Crystal, Space group, Case, expt., Functional, Remark, Result
Pt2Ni2GeSi3, Pm, -, -, PBE, -, density of states within about 0.4 eV of the Fermi energy 0.260 states/eV per atom
InSn, No. 119, -, -, PET-OMAD-S (machine-learned potential), -, maximum phonon frequency at Γ (simulation cell) 135.1 cm^-1
NaC, No. 142, "(1 1 0) facet, 11.9 Å film", -, LDA, doubtful: it includes the strain energy of another functional's geometry, surface energy γ 0.6 J m⁻²
zinc blende HgSe, -, -, formation enthalpy = -10.4 kcal/mol (298 K), PET-OMAD-S+D3(BJ) (machine-learned potential), -, E_form -0.1 eV/atom
Sn2GeSiO8, No. 44, "Al atom occupying a Sn lattice site (site 1 of 2), 1 in 8", -, PBE+D3, doubtful: it includes the strain energy of another functional's geometry, ΔE_sub -2.0 eV
SnPb3Ge4Si4, No. 1, -, -, PET-MAD-S 1.6 (machine-learned potential), -, B0 55 GPa
In2GaSb3, No. 6, -, -, MACE-MPA-0 (machine-learned potential), -, E_form -0.1 eV/atom
Li2ScAg2, No. 12, -, -, PBEsol, -, shortest interatomic distance 2.548 angstrom